DFT results

half-Heusler TiPtGe (space group F-43m), at 12 GPa
functional: r2SCAN-L
theoretical band gap: 1.0 eV

rhombohedral ordered In0.5Al0.5As0.75Sb0.25 (space group R3m), uniaxial strain ε = +2% along [1-100]
functional: DFT-r2SCAN
theoretical band gap: 0.0 eV

monoclinic AgPbBr3 (space group Pm)
functional: DFT-HSE06
theoretical band gap: 3.4 eV

orthorhombic ordered Cd0.25Zn0.75Se0.25Te0.75 (space group Amm2)
functional: DFT-HSE06
theoretical band gap: 1.8 eV

orthorhombic VCrB (space group Ima2)
functional: optB88-vdW
theoretical band gap: 0.0 eV

trigonal Ti2C (space group P-31m), constrained to the W2C lattice
functional: optPBE-vdW
theoretical band gap: 0.0 eV

tetragonal Na2CuAsSe4 (space group I-42m)
functional: DFT-r2SCAN
theoretical band gap: 0.4 eV

rhombohedral Sc2PC (space group R-3m), constrained to the Sc2PO lattice
functional: DFT-r2SCAN
theoretical band gap: 0.0 eV